DFT results

Compound	Space group	Theory	Remark	net magnetization [Bohr magnetons per atom]
InSbSe2	R-3m	r2SCAN+rVV10	-	0.00
Cu3SbSe4	P-43m	r2SCAN meta-GGA	-	0.00
NdTh2N3	Fddd	r2SCAN meta-GGA	4f moments left out	0.00
Tm5S7	C2/m	r2SCAN meta-GGA	4f moments left out	0.00
Nd3Te2	Pnma	r2SCAN meta-GGA	4f moments left out	0.00
Ti2SbS6	C2/m	r2SCAN+rVV10	-	0.00
orthorhombic palladium disulfide	-	rev-vdW-DF2	-	0.00
Zn2Sn3O8	C2/m	r2SCAN meta-GGA	-	0.00
Sr2YNiPO3	P4/nmm	r2SCAN meta-GGA	-	0.00
calcium zinc oxysulfide (CaZnOS)	P6_3mc	HSE06 hybrid DFT	-	0.00
Hf3CS3	P2_1/m	r2SCAN meta-GGA	-	0.00
LaHfSbO6	P312	r2SCAN meta-GGA	-	0.00
Co3Ga2Ge2	R-3m	r2SCAN+rVV10	-	0.00
W18Se35S	P3m1	r2SCAN+rVV10	-	0.00
gamma-Ba4Ta2O9	P6_3/m	SCAN	-	0.00
ordered Ta0.25Nb0.75	Fm-3m	r2SCAN meta-GGA	-	0.00
orthorhombic LaBCO	-	r2SCAN+rVV10	-	0.00
MgPd16Si15	Cm	r2SCAN meta-GGA	-	0.00
Ra4SrHf5O15	R-3m	r2SCAN meta-GGA	-	0.00
La2GeH2	I4/mmm	r2SCAN meta-GGA	-	0.00
Cu16Zn8SnGe7S32	P-42m	r2SCANh	-	0.00
ScAgGa	P-6m2	r2SCAN meta-GGA	-	0.09
PbNi(BO3)2	R-3	HSE06 hybrid DFT	the magnetic order is undecided	0.00
wurtzite-stannite Cu2HgGeS4	Pmn2_1	r2SCAN meta-GGA	-	0.00
ordered Mg0.25Zn0.75Te	I-42m	r2SCAN+rVV10	-	0.00
Zr7O11N2	P1	r2SCAN+rVV10	-	0.00
Zr3GeO8	I-42m	r2SCANh	-	0.00
rock-salt ScSb	Fm-3m	r2SCAN meta-GGA	-	0.00
Na16Pt7ZrH16F64	C2/m	r2SCAN meta-GGA	-	0.00
Ta13W3	Amm2	r2SCAN meta-GGA	-	0.00
Co2Ir	Cm	r2SCAN+rVV10	-	1.44
NbXe8I7F56	I4	r2SCAN+rVV10	-	0.00